DFT results

## monoclinic C<sub>5</sub>H<sub>5</sub>I<sub>3</sub>GaN in P2<sub>1</sub>/c, monoclinic
rVV10 results
volume per atom: 19 Å³ per atom

## CsGaTe2 in Ama2, +0.75% shear strain between [100] and [001]
HSE06 results
theoretical lowest direct band-gap energy E<sub>dir</sub>: 2.337 eV
harmonic average of the effective mass of holes over crystal directions: 0.827 mₑ
strain-induced change in total energy: -0.007 meV atom⁻¹
τ<sub>shear</sub>: 0.001 GPa

## TaNbPdSe6 in Cm, on the lattice of TaNbPdS6
r2SCAN+rVV10 results
mean distance to the closest neighbouring atom: 2.491 Å
⟨d<sub>NN</sub>⟩ (Se site, 3-fold coordination): 2.554 Å

## monoclinic niobium diarsenide (NbAs<sub>2</sub>) in C2/m, monoclinic, C2/m symmetry prior to optimization
r2SCAN results
modulus of rigidity (Hill average): 97.13 GPa
isotropic Young's modulus in the Voigt–Reuss–Hill (VRH) scheme: 235.0 GPa
VRH Poisson's ratio: 0.210
longitudinal sound velocity v<sub>l</sub> (polycrystalline): 5.985 km s⁻¹
shear sound speed (polycrystalline): 3.626 km s⁻¹
Debye temperature from elastic constants: 453.7 K